DFT results

ordered Cd0.2Zn0.8S0.4Se0.6 [Imm2, #44] by GGA-PBEsol => polycrystalline transverse sound velocity 2.301 km s⁻¹, Debye temperature ΘD from the average sound velocity 273.4 K
MgHgZn2TeSe3 [Cc] by PET-OMAD-S+D3(BJ) (machine-learned potential) => polycrystalline transverse sound velocity 1.730 km s⁻¹, Debye temperature ΘD from the average sound velocity 197.5 K